an unsupported 8-cation-layer (101) slab cleaved from ferroelectric o-HfO2 (Pca21) (polarization along c, 1 Cl⁻ adsorbed on the positive surface and 1 H⁺ on the negative surface per 36 Å² cell) was studied in one-shot HSE06 on r2SCAN+rVV10 orbitals and geometries (remark: not checked against measurements; the bare film is only metastable), where its energy change from the bare film (per pair of charges put on the faces, taking up HCl, negative if favorable) equals -3.559 eV.